Crystal & Space group & Case & Method & Remark & Result \\
\hline
an isolated pair of neutral H and Ne atoms & - & lowest electronic state found, spin-unrestricted & scalar-relativistic r2SCAN & - & net number of unpaired spins (1.2 Å apart) 1; net number of unpaired spins (1.3 Å apart) 1; net number of unpaired spins (1.4 Å apart) 1; net number of unpaired spins (1.5 Å apart) 1; net number of unpaired spins (1.6 Å apart) 1; net number of unpaired spins (1.8 Å apart) 1 \\
zincblende BN & - & interstitial hydrogen neighboring interstitial hydrogen, ground-state structure at each charge state q & HSE & the pair may not be bound; not checked against measurements & change in formation energy at a hydrostatic volume change of -1.5% (charge +2, Fermi level at the valence band top) 309 meV; change in formation energy at a hydrostatic volume change of +1.5% (charge +2, Fermi level at the valence band top) -306 meV; change in formation energy at -2% biaxial strain in the (001) plane in the most favourable orientation (charge +2, Fermi level at the valence band top) 810 meV; change in formation energy at +2% biaxial strain in the (001) plane in the most favourable orientation (charge +2, Fermi level at the valence band top) -311 meV; change in formation energy at -1% strain under uniaxial stress along [110] in the most favourable orientation (charge +2, Fermi level at the valence band top) 176 meV; change in formation energy at +1% strain under uniaxial stress along [110] in the most favourable orientation (charge +2, Fermi level at the valence band top) -143 meV \\
the reaction Ni(tmeda)Cl2* + Al(CH3)2Cl* → Ni(tmeda)Cl* + Al(CH3)2Cl2* on Al/Ni-terminated NiAl(110) & - & tmeda: tetramethylethylenediamine & rev-vdW-DF2 & this method puts whole depositions too far uphill & reaction energy (each species adsorbed separately) -0.91 eV \\
reaction chd* → cyclo[CH2CHCHCHCHCH]* + H* on Ru(0001) precovered with 1.9 (EtCp) per nm² & - & 1.59 nm² cell, chd: 1,3-cyclohexadiene & harmonic transition-state theory on RPBE//rev-vdW-DF2 & may be too fast, as any rise to the separated fragments isn't counted & log10 of the forward rate constant in s⁻¹ (200 °C) 7.7; log10 of the forward rate constant in s⁻¹ (300 °C) 8.6; log10 of the forward rate constant in s⁻¹ (400 °C) 9.2 \\
NH$_2$/NH-terminated β-Si$_3$N$_4$(0001) with 6.0 NH$_2$ nm⁻² and 6.0 NH nm⁻² & - & Cl atom (bonded to Al; accepting an H bond from N; one of 2 alike) of intact adsorbed AlMeCl2, surface coverage 0.67 nm⁻² & PBEsol ΔSCF on r2SCAN+rVV10 geometries & not checked against measurements & core-level Cl 2p3/2 binding-energy shift (relative to Cl bonded to Al in gaseous AlMeCl2) -2.98 eV \\
monoclinic InGaZnO$_4$ & P2/m, No. 10 & interstitial oxygen neighboring silicon replacing gallium, ordered cation arrangement, most stable geometry at each charge q & DD-r2SCAN & not checked against measurements & transition level above valence band (+1/-1) 2.61 eV; pressure coefficient of the transition level's height above the valence band (+1/-1) -11 meV/GPa; pressure coefficient of the transition level's depth below the conduction band (+1/-1) 34 meV/GPa \\
clean W(110) & - & reaction MeSH → CH3S* + H* (by C-H scission; MeSH = methanethiol), supercell area 1.13 nm², p$_{gas}$ = 10 Pa & transition-state theory on r2SCAN+rVV10 & this method missed its lab check on sticking probabilities; assumes that the H is carried off; with estimated vibrations & log10 of the net rate per site in s⁻¹, ignoring competing reactions (150 °C) 4.5; log10 of the net rate per site in s⁻¹, ignoring competing reactions (250 °C) 4.5; log10 of the net rate per site in s⁻¹, ignoring competing reactions (350 °C) 4.5; log10 of the net rate per site in s⁻¹, ignoring competing reactions (450 °C) 4.5 \\
Sn-for-S substitution in suspended single-layer SnS with puckered (phosphorene-like) structure & - & - & HSE & the same atoms are lower as another defect; an unsure charge correction; such values missed their lab check & transition level above valence band (+2/+1) 0.64 eV; transition level below conduction band (+2/+1) 1.60 eV; transition level relative to the vacuum level (+2/+1) -4.57 eV \\
Al(CH3CH(CH2)CH3)2Cp adsorbed on Al-terminated γ-TiAl(110) & - & - & detailed balance with unit sticking on r2SCAN+rVV10//rev-vdW-DF2 & the same calculation in rev-vdW-DF2 missed its lab check on binding energies; some starts fell apart, so it may be short-lived; the slab's lower magnetic state isn't used & log10 of the desorption rate constant in s⁻¹ (200 °C) 10.1; log10 of the desorption rate constant in s⁻¹ (300 °C) 11.7; log10 of the desorption rate constant in s⁻¹ (400 °C) 12.9 \\
Zn + Zn system (two neutral atoms in free space) & - & pair energy minus the sum of the isolated-atom energies, lowest state found & scalar-relativistic Hartree-Fock & not checked against measurements & interaction energy (2 Å apart) 2.591 eV; interaction energy (2.2 Å apart) 1.507 eV; interaction energy (2.4 Å apart) 0.933 eV; interaction energy (2.6 Å apart) 0.615 eV; interaction energy (2.8 Å apart) 0.402 eV \\
tetragonal ZrO$_2$ & - & selenium replacing oxygen & r2SCAN with HSE06 band edges & the host's gap may be too narrow; the carriers probably lie mostly on the host's atoms & transition level above valence band (+2/0) 2.70 eV; transition level below conduction band (+2/0) 3.01 eV \\
clean Ag(111) surface after uptake of 20.8 Cl atoms/nm² & - & removal of one surface atom as Ag(g), 0.86 nm² surface cell & r2SCAN+rVV10 & not checked against measurements; a rebuilt layer, which a real surface needn't reach; an upper bound & removal energy (at the easiest site found, with any ligands taken from the surface) 3.57 eV \\
reaction of HCl with Ge(OH)$_3$–OSi(OH)$_3$ (model compound for oxidized SiGe) that cleaves the Ge–O linkage in aqueous solution & - & microsolvated by 3 additional H2O, c(preassociated etchant) = 1 mol/L, associative path & ωB97M-V/C-PCM//B3LYP-D4 & this method missed its lab check & Gibbs energy of the product complex relative to the separated reactants (25 °C) 10.7 kJ/mol \\
Zr3NiO & Cmcm & r2SCAN structure, axes a < c < b & GGA-PBEsol & - & mean Fermi velocity 3.29 ×10⁵ m/s \\
cubic BAs & F$\bar{4}$3m, No. 216 & substitutional In solute on the B site at a coherent (111) twin boundary, rotation-type twin, total supercell charge 0 & HSE06 on r2SCAN geometries (VASP) & not checked against measurements & segregation energy (on the site nearest the fault plane, negative if bound) -0.143 eV \\
clean Si-Co-Si trilayer-terminated CoSi$_2$(111) & - & N atom (in C3H10AlN; bonded to 3 C and Al) of reacted AlH3(NMe3) (split into C3H11AlN (on Co and Si) and H (on Co)), surface coverage 0.91 nm⁻² & PBEsol ΔSCF on r2SCAN+rVV10 geometries & its lab check passed, but had no case like this; other products may be lower; the hole is probably overscreened in this small cell & core-level N 1s binding energy (from the Fermi level, calibrated to one measured line) 401.47 eV \\
amorphous Ta2O5 with 4.7 OH per nm² & - & reaction O-H* + Ru(tmm)(CO)3 → O-Ru(CO)3(tmm·H)* (Ru(tmm)(CO)3 = tricarbonyl(trimethylenemethane)ruthenium) at a full inhibitor layer of (dimethylamino)trimethylsilane (bound by SiMe3(NMe2) + H* → SiC3H9* + C2H7N; 3.9 per nm²), 1.27 nm² cell, gas at 10 Pa & transition-state theory on HSE06-D3(BJ)//r2SCAN+rVV10 & not checked against measurements; a structure isn't fully relaxed; from a constrained structure, not a true saddle; one patch of a glass that a learned potential made; the final products' energy is unknown; the slab has a lower form; with estimated vibrations & log10 of the net rate per site in s⁻¹, ignoring competing reactions (150 °C) -70.8; log10 of the net rate per site in s⁻¹, ignoring competing reactions (250 °C) -57.4; log10 of the net rate per site in s⁻¹, ignoring competing reactions (350 °C) -48.3 \\
adsorbed TaCl$_5$ + adsorbed H → adsorbed TaCl$_4$ + adsorbed HCl on Si-terminated TaSi$_2$(10$\bar{1}$2) & - & - & harmonic transition-state theory on RPBE//rev-vdW-DF2 & - & log10 of the forward rate constant in s⁻¹ (200 °C, per site at unit coverages) -3.3; log10 of the forward rate constant in s⁻¹ (300 °C, per site at unit coverages) -0.3; log10 of the forward rate constant in s⁻¹ (400 °C, per site at unit coverages) 1.8; log10 of the backward rate constant in s⁻¹ (300 °C, per site at unit coverages) 3.5 \\
atomically smooth, adsorbate-free Ru-terminated RuAl(111) with the CsCl structure & - & smallest surface unit cell & PBEsol + Boltzmann transport & the same calculation in r2SCAN missed its lab check on pure metals; a lower electronic state was found but not used & diffuseness 1 - p of electron scattering (share of drift momentum lost, 0 if specular) 0.820; added resistivity times thickness per surface of a thick film 9.42 μΩ cm nm; diffuseness 1 - p of electron scattering (share of drift momentum lost, 0 if specular) (before relaxation) 0.812; added resistivity times thickness per surface of a thick film (if it were fully diffuse) 11.49 μΩ cm nm \\
O-site F in amorphous Ga-Zn mixed oxide ([Ga]:[Zn] = 2:1) & - & at the oxygen site bound to gallium at 1.80 and 1.84 Å and to zinc at 2.13 Å before defect formation & HISS & a learned potential made the glass; not checked against measurements; one site in one model & reaction energy of filling the O vacancy (negative if favourable) (from ½F2, charge 0 when empty and +1 when filled, Fermi level at the conduction band minimum) -3.34 eV; reaction energy of filling the O vacancy (negative if favourable) (from ½F2, charge +2 when empty and +1 when filled, Fermi level at the conduction band minimum) -5.00 eV \\
amorphous InGaZnO_x (In/Ga/Zn molar ratio 3/1/2) & - & In atom (bonded to 5 O; 3.50 Å from the defect) at interstitial H (charge -1; as H on metal; nearest metals In at 1.8 Å, Zn at 1.8 Å, In at 2.8 Å, Zn at 2.8 Å and Zn at 3.0 Å) & HSE06 on r2SCAN geometries & such values missed their lab check, which had only other elements; a learned potential made the glass; usually not the lowest form at this charge; includes a lasting rearrangement of the glass & quadrupole coupling C_Q of ¹¹⁵In 308 MHz \\
the gas-phase dissociative electron attachment e⁻ + GeF3Br → GeF2Br + F⁻ & - & - & CCSD(T)//ωB97X-D3(BJ) & not checked against measurements & thermochemical threshold energy at 0 K 1.97 eV \\
zincblende InP & - & interstitial fluorine, charge state -1, free-carrier scattering neglected & r2SCAN + T-matrix and Boltzmann transport & this method missed its lab check on dopants that give free carriers; the defect's scattering is probably a little low & threshold defect concentration (lowering the lattice thermal conductivity at 300 K by 10%) 9.1e+18 cm⁻³; threshold defect concentration (lowering the lattice thermal conductivity at 300 K by 50%) 1.3e+20 cm⁻³ \\
three-layer MoSe$_2$/MoSe$_2$/WSe$_2$ van der Waals heterostructure in the AbA BaB AcA configuration (listed from the bottom up) & - & sites labeled bottom to top, uppercase for anions and lowercase for cations, strained to the same lattice parameter & HSE06 on r2SCAN+rVV10 geometries & not checked against measurements & calculated band gap 1.60 eV \\
Ru(O)H + H⁺ + 2e⁻ channel in the electron ionization of gas-phase Ru(O)H$_2$ & - & - & r2SCAN-D4//ωB97X-D3(BJ) & not checked against measurements & thermochemical threshold energy at 0 K 16.41 eV \\
gas-phase dissociative electron attachment e⁻ + PH2Et → PH2 + C2H5⁻ & - & - & ωB97M-V//ωB97X-D3(BJ) & not checked against measurements & thermochemical threshold energy at 0 K 3.21 eV \\
single adatom of Mo on Co(0001) with one quarter of its top-layer sites taken by Zr & - & - & RPBE & not checked against measurements; functionals disagree on its spin; the added element's arrangement is assumed & barrier for exchange with a surface atom 1.387 eV \\
O vacancy with added N near the amorphous HfO$_2$/amorphous InGa$_3$Zn$_2$O$_8$ interface & - & at a depth of 0.2 Å in amorphous HfO$_2$ from interface 1 & HSE & one site in one model; includes a wider rearrangement of the stack; a lower structure may be missing; not checked against measurements & binding energy (positive if bound) relative to a free N atom (charge +2 before and after) 2.78 eV; binding energy (positive if bound) relative to a free N atom (Fermi level at the CBM of amorphous InGa3Zn2O8) 2.84 eV \\
rutile modification of TiO$_2$ & - & (001) epi film, biaxial strain +3%, SG I$\bar{4}$, ideal rutile axes a ≤ b & r2SCAN+rVV10 & this method missed its lab check; r2SCAN+rVV10 missed a lab check of how strain shifts anatase's soft mode; undoped rutile TiO2 comes out much too soft & soft-mode frequency along a 114 cm-1; soft-mode frequency along b 114 cm-1; soft-mode frequency along c 145 cm-1; soft-mode share of the ionic permittivity along a 0.52; soft-mode share of the ionic permittivity along b 0.52; soft-mode share of the ionic permittivity along c 0.93 \\
elementary step *Ti(NH$_2$)I$_3$ → *Ti(HI)(NH)I$_2$ on the N/Ti-terminated (100) surface of TiN & - & - & optB88-vdW//rev-vdW-DF2 & the same calculation in rev-vdW-DF2 missed its lab check & activation barrier from the adsorbed reactant 2.47 eV \\
the reaction SiClF* → SiCl* + F* on Ru/Si-terminated CsCl-type RuSi(110) & - & - & r2SCAN+rVV10//rev-vdW-DF2 & not checked against measurements & reaction energy (each species adsorbed separately) 0.76 eV \\
the aqueous cleavage of the Si-O bond of Si(OH)3-OSi(OH)3 (a cluster model of SiO2) by water (helped by H2SO4) & - & 3 further explicit waters, etchant at 1 mol/L, its parts already together, associative path & ωB97M-V/C-PCM//B3LYP-D4 & this method missed its lab check; in ωB97M-V/SMD it lies below a neighboring minimum, so is no barrier from that side & Gibbs energy of the first transition state relative to the separated reactants (Si-O forms, 25 °C) 51.2 kJ/mol \\